DFT results

According to PET-OMat-S (machine-learned potential), ZnS (No. 194) has a relative energy vs. the P63mc polymorph of 343.4 meV atom⁻¹. According to optB88-vdW, Zn2SSe (R3m) has a relative energy vs. the P63mc polymorph of -2.69 meV atom⁻¹. At the DFT-r2SCAN level, SiC (No. 194) (remark: doubtful: it includes the strain energy of another functional's geometry) shows a relative energy vs. the P63mc polymorph of 888.0 meV atom⁻¹. According to revTPSS, B1-MoN (remark: doubtful: it includes the strain energy of another functional's geometry) has a relative energy vs. the P63mc polymorph of 400.1 meV atom⁻¹.